Computed values

crystal & symmetry & functional & result \\
\hline
CmSeI & Pmmn, #59 & r2SCAN+rVV10 & total moment μ$_{tot}$ 0.00 μB per formula unit \\
Sr$_2$CoCmO$_6$ & P$\bar{1}$, #2 & r2SCAN+U & total moment μ$_{tot}$ 0.00 μB per formula unit \\
CmCrPo$_2$O & C2/m, #12 & r²SCAN & total moment μ$_{tot}$ 0.00 μB per formula unit \\
Eu$_4$CmS$_5$ & I4/mmm, #139 & r²SCAN & total moment μ$_{tot}$ 20.88 μB per formula unit; μ_0M_s 0.99 T; spin polarization P at the Fermi energy 38 % \\
CmNbO$_4$ & P2/c, #13 & r²SCAN & total moment μ$_{tot}$ 0.00 μB per formula unit \\
Y$_3$Fe$_4$CmO$_{12}$ & Pm, #6 & r2SCAN+U & total moment μ$_{tot}$ 7 μB per formula unit; μ_0M_s 0.36 T \\
Cm2CF2 & P-3m1 & r²SCAN & total moment μ$_{tot}$ 0.00 μB per formula unit \\
Sr$_2$Pb$_2$Cu$_3$CmO$_8$ & P2/m, #10 & r2SCAN+U & total moment μ$_{tot}$ 0.00 μB per formula unit \\
CmClF$_2$ & Cmcm, #63 & r²SCAN & total moment μ$_{tot}$ 7 μB per formula unit; μ_0M_s 1.18 T \\
CeCm5N6 & C2/m & r²SCAN & total moment μ$_{tot}$ 0.00 μB per formula unit \\
KCmO2 & R-3m & r²SCAN & total moment μ$_{tot}$ 0.00 μB per formula unit \\
Th$_4$Cm$_3$O$_{14}$ & C2/m, #12 & r²SCAN & total moment μ$_{tot}$ 0.00 μB per formula unit \\
Ba$_2$BiCmO$_6$ & P2$_1$/c, #14 & r²SCAN & total moment μ$_{tot}$ 0.00 μB per formula unit \\
Rb$_2$Cm$_3$O$_6$ & C2/m, #12 & r²SCAN & total moment μ$_{tot}$ 20 μB per formula unit; μ_0M_s 1.07 T; spin polarization P at the Fermi energy 100 % \\
Cm$_4$NiRh$_3$ & Pmm2, #25 & r²SCAN & total moment μ$_{tot}$ 0.00 μB per formula unit \\
Ca$_2$CmO$_4$ & Pbam, #55 & r²SCAN & total moment μ$_{tot}$ 0.00 μB per formula unit \\
CmMnPO & P4/nmm, #129 & r²SCAN & total moment μ$_{tot}$ 0.00 μB per formula unit \\
Cs$_2$CmBr$_6$ & P$\bar{3}$m1, #164 & r2SCAN+rVV10 & total moment μ$_{tot}$ 6 μB per formula unit; μ_0M_s 0.22 T; spin polarization P at the Fermi energy 100 % \\
BaCmCl$_5$ & C2/c, #15 & r2SCAN+rVV10 & total moment μ$_{tot}$ 7 μB per formula unit; μ_0M_s 0.45 T \\
BaCm$_2$F$_8$ & C2/m, #12 & r²SCAN & total moment μ$_{tot}$ 0.00 μB per formula unit \\
Sr$_3$Co$_2$CmO$_8$ & Cm, #8 & r2SCAN+U & total moment μ$_{tot}$ 10 μB per formula unit; μ_0M_s 0.65 T; spin polarization P at the Fermi energy 100 % \\
Ba$_2$Cm(BO$_3$)$_2$Cl & P2$_1$/m, #11 & r²SCAN & total moment μ$_{tot}$ 0.00 μB per formula unit \\
GaCmO$_3$ & Pnma, #62 & r²SCAN & total moment μ$_{tot}$ 0.00 μB per formula unit \\
Li$_3$CmAs$_2$ & P$\bar{3}$m1, #164 & r²SCAN & total moment μ$_{tot}$ 7 μB per formula unit; μ_0M_s 0.75 T \\